Relaxed structures from a DFT study of Ga on Mo's site at the 1/2⟨111⟩ 71° mixed dislocation in Mo (Im-3m)

They can include metastable forms and reference structures, such as a clean host or a free molecule. Learned potentials proposed many of the starting structures, and made any amorphous part.

The defect in the dipole's cell (GaMo608), relaxed in PBEsol with the first 420 atoms held:
609
Lattice="37.2058 0 -0.4518 1.2365 31.0146 0.4354 0 0 8.1315" pbc="T T T"
Mo 36.503 13.11 -0.17
Mo 28.993 4.07 -0.117
Mo 36.82 4.25 -0.085
Mo 21.181 4.267 -0.144
Mo 25.13 6.333 -0.12
Mo 32.86 6.316 -0.112
Mo 17.371 6.608 -0.111
Mo 28.992 8.49 -0.117
Mo 36.648 8.634 -0.127
Mo 21.357 8.67 -0.1
Mo 32.789 10.741 -0.128
Mo 25.204 10.775 -0.101
Mo 28.992 12.929 -0.115
Mo 21.506 13.174 -0.055
Mo 25.257 15.262 -0.067
Mo 13.905 9.036 0.001
Mo 17.725 11.089 -0.047
Mo 14.124 13.567 0.037
Mo 17.855 15.637 0.018
Mo 21.602 17.72 0.013
Mo 10.41 11.468 0.111
Mo 10.399 15.875 0.106
Mo 6.924 9.01 0.228
Mo 6.688 13.537 0.182
Mo 2.95 15.581 0.2
Mo 22.271 30.952 0.219
Mo 3.434 6.584 0.337
Mo 3.089 11.046 0.273
Mo 3.693 2.279 0.429
Mo 7.634 4.643 0.438
Mo 7.77 0.3 0.521
Mo 15.705 0.194 0.643
Mo 11.747 2.535 0.604
Mo 19.779 2.158 0.719
Mo 15.888 4.507 0.737
Mo 11.963 6.821 0.708
Mo 31.592 4.093 0.797
Mo 23.794 4.17 0.767
Mo 27.705 6.286 0.785
Mo 35.445 6.386 0.794
Mo 19.969 6.503 0.786
Mo 31.546 8.502 0.784
Mo 23.896 8.584 0.795
Mo 16.336 8.886 0.841
Mo 27.727 10.72 0.792
Mo 35.31 10.815 0.764
Mo 20.198 10.967 0.831
Mo 31.505 12.939 0.774
Mo 23.987 13.062 0.827
Mo 16.582 13.432 0.902
Mo 20.321 15.509 0.894
Mo 5.072 28.987 0.946
Mo 9.275 9.206 1.041
Mo 12.848 11.391 0.952
Mo 9.16 13.642 1.036
Mo 12.898 15.846 0.98
Mo 16.654 17.957 0.961
Mo 9.136 18.08 1.014
Mo 20.443 20.052 0.958
Mo 5.331 20.204 1.024
Mo 12.914 20.298 0.997
Mo 16.745 22.435 0.993
Mo 9.094 22.517 1.004
Mo 20.672 24.516 1.003
Mo 12.935 24.733 1.003
Mo 16.847 26.849 1.021
Mo 9.049 26.926 0.991
Mo 12.955 29.146 1.013
Mo 5.542 11.198 1.137
Mo 5.418 15.718 1.07
Mo 20.862 28.861 1.069
Mo 6.079 6.699 1.244
Mo 1.978 8.735 1.219
Mo 1.771 13.242 1.159
Mo 2.253 4.361 1.279
Mo 2.436 0.066 1.365
Mo 6.379 2.417 1.367
Mo 10.411 0.344 1.469
Mo 10.405 4.759 1.465
Mo 18.37 0.067 1.57
Mo 22.428 2.039 1.639
Mo 14.434 2.425 1.569
Mo 26.396 4.1 1.68
Mo 34.199 4.157 1.712
Mo 18.549 4.379 1.656
Mo 30.28 6.28 1.691
Mo 22.553 6.41 1.687
Mo 14.726 6.717 1.691
Mo 26.442 8.519 1.693
Mo 34.1 8.553 1.686
Mo 18.83 8.77 1.719
Mo 30.258 10.707 1.687
Mo 22.694 10.862 1.719
Mo 26.483 12.975 1.71
Mo 34.012 13.005 1.66
Mo 15.277 11.234 1.798
Mo 19.039 13.299 1.776
Mo 22.786 15.382 1.77
Mo 19.135 17.845 1.843
Mo 11.562 9.219 1.891
Mo 11.65 13.653 1.893
Mo 7.902 15.827 1.942
Mo 15.384 15.757 1.855
Mo 11.649 18.09 1.903
Mo 15.437 20.244 1.889
Mo 7.852 20.278 1.916
Mo 19.283 22.349 1.888
Mo 11.648 22.529 1.905
Mo 7.78 24.703 1.9
Mo 15.511 24.686 1.909
Mo 19.46 26.752 1.932
Mo 11.648 26.949 1.905
Mo 7.714 29.086 1.871
Mo 15.577 29.082 1.937
Mo 7.973 11.368 1.982
Mo 4.231 13.387 2.03
Mo 4.138 17.908 1.959
Mo 0.83 6.478 2.149
Mo 4.482 8.855 2.097
Mo 0.609 10.919 2.105
Mo 1.02 2.149 2.216
Mo 4.919 4.491 2.198
Mo 8.834 6.815 2.218
Mo 5.109 0.192 2.293
Mo 9.07 2.532 2.331
Mo 13.05 0.301 2.416
Mo 17.114 2.289 2.507
Mo 13.177 4.653 2.495
Mo 36.503 13.11 2.54
Mo 28.993 4.07 2.593
Mo 36.82 4.25 2.625
Mo 21.181 4.267 2.567
Mo 25.13 6.333 2.59
Mo 32.86 6.316 2.599
Mo 17.371 6.608 2.6
Mo 28.992 8.49 2.594
Mo 36.648 8.634 2.584
Mo 21.357 8.67 2.61
Mo 32.789 10.741 2.583
Mo 25.204 10.775 2.61
Mo 28.992 12.929 2.596
Mo 25.257 15.262 2.644
Mo 13.905 9.036 2.712
Mo 17.725 11.089 2.663
Mo 21.506 13.174 2.656
Mo 14.124 13.567 2.748
Mo 17.855 15.637 2.729
Mo 21.602 17.72 2.723
Mo 10.41 11.467 2.822
Mo 10.399 15.875 2.816
Mo 6.629 18.014 2.839
Mo 14.158 18.044 2.789
Mo 17.947 20.157 2.78
Mo 10.383 20.311 2.812
Mo 6.541 22.465 2.813
Mo 14.199 22.5 2.805
Mo 18.088 24.609 2.811
Mo 10.36 24.739 2.807
Mo 6.441 26.862 2.786
Mo 14.244 26.919 2.819
Mo 10.339 29.147 2.796
Mo 6.924 9.01 2.939
Mo 6.688 13.537 2.893
Mo 2.95 15.581 2.911
Mo 18.212 28.98 2.86
Mo 22.271 30.952 2.93
Mo 3.434 6.584 3.047
Mo 3.089 11.046 2.983
Mo 3.693 2.279 3.139
Mo 7.634 4.643 3.148
Mo 7.77 0.3 3.232
Mo 11.747 2.535 3.315
Mo 15.705 0.194 3.353
Mo 19.779 2.158 3.43
Mo 15.888 4.507 3.448
Mo 11.963 6.821 3.419
Mo 31.592 4.093 3.508
Mo 23.794 4.17 3.477
Mo 27.705 6.286 3.495
Mo 35.445 6.386 3.505
Mo 19.969 6.503 3.497
Mo 31.546 8.502 3.495
Mo 23.896 8.584 3.505
Mo 27.727 10.72 3.502
Mo 35.31 10.815 3.475
Mo 20.198 10.967 3.542
Mo 31.505 12.939 3.485
Mo 23.987 13.062 3.537
Mo 16.336 8.886 3.552
Mo 16.582 13.432 3.612
Mo 20.321 15.509 3.605
Mo 12.848 11.391 3.662
Mo 9.16 13.642 3.746
Mo 12.898 15.846 3.691
Mo 16.654 17.957 3.672
Mo 9.136 18.08 3.725
Mo 20.443 20.052 3.668
Mo 5.331 20.204 3.735
Mo 12.914 20.298 3.707
Mo 16.745 22.435 3.704
Mo 9.094 22.517 3.714
Mo 20.672 24.516 3.713
Mo 12.935 24.733 3.714
Mo 16.847 26.849 3.732
Mo 9.049 26.926 3.701
Mo 5.072 28.987 3.657
Mo 12.955 29.146 3.724
Mo 9.274 9.205 3.752
Mo 5.542 11.198 3.848
Mo 5.418 15.718 3.78
Mo 20.862 28.861 3.78
Mo 1.978 8.735 3.929
Mo 1.771 13.242 3.869
Mo 2.253 4.361 3.99
Mo 6.079 6.699 3.954
Mo 2.436 0.066 4.075
Mo 6.379 2.417 4.078
Mo 10.411 0.344 4.179
Mo 10.405 4.759 4.176
Mo 18.37 0.067 4.28
Mo 22.428 2.039 4.349
Mo 14.434 2.425 4.279
Mo 26.396 4.1 4.39
Mo 34.199 4.157 4.423
Mo 18.549 4.379 4.367
Mo 30.28 6.28 4.402
Mo 22.553 6.41 4.398
Mo 14.726 6.717 4.402
Mo 26.442 8.519 4.404
Mo 34.1 8.553 4.396
Mo 18.83 8.77 4.429
Mo 30.258 10.707 4.397
Mo 22.694 10.862 4.429
Mo 26.483 12.975 4.42
Mo 34.012 13.005 4.37
Mo 15.277 11.234 4.509
Mo 19.039 13.299 4.487
Mo 22.786 15.382 4.48
Mo 11.562 9.219 4.602
Mo 11.65 13.653 4.603
Mo 15.384 15.757 4.565
Mo 19.135 17.845 4.553
Mo 11.649 18.09 4.613
Mo 15.437 20.244 4.6
Mo 7.852 20.278 4.627
Mo 19.283 22.349 4.599
Mo 11.648 22.529 4.616
Mo 7.78 24.703 4.61
Mo 15.511 24.686 4.619
Mo 19.46 26.752 4.642
Mo 11.648 26.949 4.616
Mo 7.714 29.086 4.581
Mo 15.577 29.082 4.647
Mo 7.973 11.368 4.693
Mo 4.231 13.387 4.741
Mo 7.902 15.827 4.653
Mo 4.138 17.908 4.669
Mo 4.482 8.855 4.808
Mo 0.609 10.919 4.816
Mo 1.02 2.149 4.926
Mo 4.919 4.491 4.909
Mo 0.83 6.478 4.86
Mo 8.834 6.815 4.928
Mo 5.109 0.192 5.004
Mo 9.07 2.532 5.041
Mo 13.05 0.301 5.126
Mo 17.114 2.289 5.218
Mo 13.177 4.653 5.205
Mo 28.993 4.07 5.304
Mo 36.82 4.25 5.336
Mo 21.181 4.267 5.277
Mo 25.13 6.333 5.301
Mo 32.86 6.316 5.309
Mo 17.371 6.608 5.31
Mo 28.992 8.49 5.304
Mo 36.648 8.634 5.294
Mo 21.357 8.67 5.321
Mo 32.788 10.741 5.293
Mo 25.204 10.775 5.32
Mo 28.992 12.929 5.307
Mo 36.503 13.11 5.251
Mo 13.905 9.036 5.422
Mo 17.725 11.089 5.374
Mo 21.506 13.174 5.366
Mo 25.257 15.262 5.354
Mo 17.855 15.637 5.439
Mo 21.602 17.721 5.434
Mo 10.41 11.467 5.532
Mo 14.124 13.567 5.459
Mo 10.399 15.875 5.527
Mo 14.158 18.044 5.5
Mo 17.947 20.157 5.49
Mo 10.383 20.311 5.522
Mo 6.541 22.465 5.524
Mo 14.199 22.5 5.516
Mo 18.088 24.609 5.522
Mo 10.36 24.739 5.518
Mo 6.441 26.862 5.497
Mo 14.244 26.919 5.529
Mo 10.339 29.147 5.507
Mo 6.924 9.01 5.649
Mo 6.688 13.537 5.603
Mo 2.95 15.581 5.621
Mo 6.629 18.014 5.55
Mo 18.212 28.98 5.57
Mo 22.271 30.952 5.64
Mo 3.089 11.046 5.694
Mo 3.693 2.279 5.85
Mo 3.434 6.584 5.758
Mo 7.77 0.3 5.942
Mo 7.634 4.642 5.859
Mo 11.747 2.535 6.025
Mo 15.705 0.194 6.064
Mo 19.779 2.158 6.14
Mo 11.963 6.821 6.129
Mo 31.592 4.093 6.218
Mo 23.794 4.17 6.188
Mo 15.888 4.507 6.158
Mo 27.705 6.286 6.206
Mo 35.445 6.386 6.215
Mo 19.969 6.503 6.207
Mo 31.546 8.502 6.205
Mo 23.896 8.584 6.216
Mo 27.727 10.72 6.213
Mo 35.31 10.815 6.185
Mo 31.505 12.939 6.195
Mo 23.987 13.062 6.248
Mo 16.336 8.886 6.262
Mo 20.198 10.967 6.252
Mo 16.582 13.432 6.323
Mo 20.321 15.509 6.315
Mo 12.848 11.39 6.373
Mo 12.898 15.846 6.401
Mo 16.654 17.957 6.382
Mo 9.136 18.08 6.435
Mo 20.443 20.052 6.379
Mo 5.331 20.204 6.445
Mo 12.914 20.298 6.418
Mo 16.745 22.435 6.415
Mo 9.094 22.517 6.425
Mo 20.672 24.516 6.424
Mo 12.935 24.733 6.424
Mo 16.847 26.849 6.442
Mo 9.049 26.926 6.412
Mo 5.072 28.987 6.367
Mo 12.955 29.146 6.434
Mo 9.274 9.206 6.463
Mo 9.16 13.642 6.457
Mo 5.418 15.718 6.491
Mo 20.862 28.861 6.49
Mo 1.978 8.735 6.64
Mo 5.542 11.198 6.558
Mo 1.771 13.242 6.58
Mo 2.253 4.361 6.7
Mo 6.079 6.699 6.665
Mo 2.436 0.066 6.786
Mo 6.379 2.417 6.789
Mo 10.411 0.344 6.89
Mo 10.405 4.758 6.887
Mo 18.37 0.067 6.991
Mo 14.434 2.425 6.99
Mo 22.428 2.039 7.06
Mo 26.396 4.1 7.101
Mo 34.199 4.157 7.134
Mo 18.549 4.379 7.078
Mo 30.28 6.28 7.113
Mo 22.553 6.41 7.109
Mo 14.726 6.717 7.113
Mo 26.442 8.519 7.115
Mo 34.1 8.553 7.107
Mo 18.83 8.77 7.14
Mo 30.258 10.707 7.108
Mo 22.694 10.862 7.14
Mo 26.483 12.975 7.131
Mo 34.012 13.005 7.081
Mo 15.277 11.234 7.22
Mo 19.039 13.299 7.198
Mo 22.786 15.382 7.191
Mo 11.562 9.219 7.313
Mo 11.65 13.653 7.314
Mo 15.384 15.757 7.276
Mo 19.135 17.845 7.264
Mo 11.649 18.09 7.324
Mo 15.437 20.244 7.311
Mo 7.852 20.278 7.338
Mo 19.283 22.349 7.31
Mo 11.648 22.529 7.327
Mo 7.78 24.703 7.321
Mo 15.511 24.686 7.33
Mo 11.648 26.949 7.327
Mo 7.714 29.086 7.292
Mo 7.973 11.368 7.404
Mo 7.902 15.827 7.364
Mo 4.138 17.908 7.38
Mo 19.46 26.752 7.353
Mo 15.577 29.082 7.358
Mo 4.482 8.855 7.519
Mo 0.609 10.919 7.527
Mo 4.231 13.387 7.452
Mo 1.02 2.149 7.637
Mo 4.919 4.491 7.62
Mo 0.83 6.478 7.571
Mo 8.834 6.815 7.639
Mo 5.109 0.192 7.715
Mo 13.05 0.301 7.837
Mo 9.07 2.532 7.752
Mo 17.114 2.289 7.929
Mo 13.177 4.653 7.916
Mo 14.158 18.044 8.211
Mo 17.947 20.157 8.201
Mo 10.383 20.311 8.233
Mo 6.541 22.465 8.235
Mo 14.199 22.5 8.227
Mo 18.088 24.609 8.233
Mo 10.36 24.739 8.229
Mo 6.441 26.862 8.208
Mo 14.244 26.919 8.24
Mo 10.339 29.147 8.218
Mo 6.629 18.014 8.261
Mo 18.212 28.98 8.281
Mo 25.062 1.94 -0.152
Mo 32.737 15.193 -0.151
Mo 32.925 1.929 -0.087
Mo 28.995 17.375 -0.097
Mo 25.368 19.789 -0.004
Mo 21.81 22.248 0.071
Mo 25.894 24.301 0.099
Mo 22.089 26.641 0.132
Mo 26.202 28.6 0.214
Mo 30.173 26.298 0.325
Mo 30.228 30.67 0.31
Mo 34.252 28.587 0.41
Mo 38.201 30.95 0.42
Mo 34.59 24.299 0.543
Mo 35.221 15.3 0.721
Mo 35.109 19.803 0.661
Mo 27.686 1.875 0.772
Mo 35.566 2.028 0.839
Mo 27.743 15.175 0.811
Mo 31.481 17.382 0.759
Mo 27.801 19.637 0.846
Mo 31.403 21.865 0.765
Mo 24.061 17.587 0.889
Mo 24.304 22.132 0.953
Mo 1.464 22.281 1.024
Mo 5.198 24.633 0.993
Mo 24.745 26.517 1.05
Mo 1.179 26.655 0.957
Mo 1.666 17.772 1.084
Mo 28.634 24.194 1.063
Mo 24.932 30.829 1.143
Mo 28.885 28.482 1.17
Mo 32.965 26.319 1.293
Mo 32.868 30.709 1.258
Mo 37.202 24.432 1.446
Mo 36.941 28.734 1.354
Mo 37.558 19.964 1.522
Mo 37.692 15.435 1.591
Mo 33.953 17.48 1.613
Mo 33.753 21.98 1.589
Mo 30.301 1.869 1.698
Mo 30.241 15.147 1.685
Mo 30.239 19.56 1.689
Mo 26.52 17.455 1.756
Mo 22.918 19.93 1.838
Mo 26.74 21.985 1.804
Mo 3.996 22.385 1.915
Mo 23.265 24.411 1.901
Mo 3.821 26.769 1.872
Mo 27.443 26.369 1.997
Mo 23.524 28.733 1.991
Mo 27.586 30.725 2.081
Mo 31.567 28.481 2.152
Mo 35.526 30.819 2.198
Mo 31.783 24.177 2.271
Mo 35.718 26.52 2.292
Mo 36.175 22.151 2.413
Mo 36.412 17.624 2.475
Mo 32.672 19.649 2.527
Mo 25.065 1.937 2.558
Mo 32.924 1.93 2.623
Mo 32.738 15.194 2.561
Mo 28.994 17.372 2.614
Mo 29.096 21.818 2.62
Mo 25.368 19.787 2.707
Mo 2.413 28.867 2.733
Mo 2.829 20.098 2.848
Mo 21.81 22.248 2.782
Mo 25.906 24.302 2.805
Mo 2.608 24.541 2.802
Mo 22.089 26.641 2.842
Mo 26.203 28.602 2.922
Mo 30.214 26.253 3.017
Mo 30.226 30.668 3.018
Mo 34.244 28.575 3.109
Mo 38.204 30.951 3.13
Mo 34.565 24.31 3.241
Mo 35.222 15.298 3.432
Mo 35.103 19.81 3.374
Mo 27.686 1.877 3.484
Mo 27.743 15.175 3.521
Mo 31.479 17.38 3.471
Mo 31.388 21.794 3.483
Mo 35.565 2.027 3.55
Mo 24.061 17.588 3.6
Mo 27.801 19.636 3.555
Mo 24.307 22.133 3.663
Mo 1.466 22.284 3.734
Mo 5.197 24.633 3.704
Mo 1.177 26.653 3.666
Mo 1.667 17.773 3.795
Mo 28.634 24.195 3.784
Mo 24.747 26.515 3.762
Mo 28.893 28.474 3.885
Mo 24.931 30.829 3.855
Mo 33.004 26.369 4.021
Mo 32.868 30.71 3.969
Mo 36.942 28.736 4.065
Mo 37.556 19.967 4.233
Mo 37.205 24.43 4.162
Mo 37.691 15.435 4.302
Mo 33.954 17.483 4.326
Mo 33.735 21.999 4.293
Mo 30.301 1.869 4.408
Mo 30.241 15.148 4.396
Mo 30.24 19.571 4.407
Mo 26.52 17.456 4.466
Mo 22.917 19.93 4.548
Mo 26.743 21.987 4.512
Mo 3.996 22.384 4.627
Mo 23.266 24.411 4.61
Mo 3.822 26.77 4.584
Mo 27.445 26.375 4.702
Mo 23.524 28.732 4.7
Mo 27.589 30.722 4.787
Mo 31.806 24.218 4.93
Mo 31.562 28.479 4.857
Mo 35.529 30.822 4.906
Mo 35.719 26.516 5
Mo 36.174 22.155 5.115
Mo 36.412 17.626 5.185
Mo 32.667 19.655 5.242
Mo 25.063 1.938 5.27
Mo 32.925 1.93 5.335
Mo 32.738 15.195 5.271
Mo 28.994 17.373 5.324
Mo 29.09 21.807 5.335
Mo 25.369 19.788 5.417
Mo 2.411 28.868 5.442
Mo 21.811 22.248 5.493
Mo 25.909 24.306 5.522
Mo 2.607 24.542 5.511
Mo 2.829 20.098 5.558
Mo 22.089 26.641 5.553
Mo 26.202 28.601 5.634
Mo 30.221 26.256 5.733
Mo 30.228 30.671 5.731
Mo 34.26 28.598 5.827
Mo 38.203 30.951 5.842
Mo 34.562 24.312 5.96
Mo 35.221 15.3 6.142
Mo 35.1 19.822 6.083
Mo 27.686 1.874 6.193
Mo 27.744 15.177 6.232
Mo 31.481 17.383 6.183
Mo 31.378 21.896 6.212
Mo 35.568 2.03 6.261
Mo 24.061 17.587 6.31
Mo 27.798 19.632 6.267
Mo 24.307 22.133 6.373
Mo 1.464 22.281 6.444
Mo 5.196 24.633 6.415
Mo 1.179 26.656 6.378
Mo 1.666 17.773 6.506
Mo 28.622 24.194 6.484
Mo 24.745 26.517 6.47
Mo 28.881 28.49 6.588
Mo 24.934 30.828 6.564
Mo 33.019 26.392 6.711
Mo 32.868 30.71 6.68
Mo 36.941 28.734 6.774
Mo 37.557 19.967 6.941
Mo 37.217 24.429 6.866
Mo 37.691 15.434 7.012
Mo 33.953 17.484 7.034
Mo 33.748 21.995 7
Mo 30.301 1.87 7.119
Mo 30.241 15.148 7.107
Mo 30.243 19.573 7.107
Mo 26.521 17.456 7.177
Mo 26.741 21.986 7.221
Mo 22.917 19.929 7.259
Mo 3.996 22.385 7.337
Mo 23.266 24.412 7.321
Mo 3.82 26.77 7.294
Mo 27.443 26.375 7.414
Mo 23.524 28.733 7.411
Mo 27.59 30.719 7.5
Ga 31.742 24.222 7.648
Mo 31.564 28.481 7.57
Mo 35.527 30.82 7.619
Mo 35.72 26.519 7.714
Mo 36.179 22.149 7.831
Mo 36.411 17.627 7.894
Mo 32.668 19.665 7.953
Mo 29.081 21.79 8.056
Mo 2.604 24.542 8.224
Mo 2.412 28.869 8.154
Mo 2.83 20.098 8.269
